compound  case  functional  remark  ⁷¹Ga C_Q [MHz]  ηQ
amorphous InGaZnO4 (a-InGaZnO4)  Ga atom (neighbours O at 1.82, 1.84, 1.84 and 1.90 Å; nearest metal In at 3.01 Å; 2.5 Å from the defect) at interstitial H (charge +1; as a hydroxyl; nearest metals Ga at 2.5 Å, Zn at 2.5 Å, Zn at 2.7 Å, Ga at 2.8 Å and Ga at 3.0 Å)  r²SCAN  such values missed their lab check; a learned potential made the glass; includes a lasting rearrangement of the glass  9.7  0.40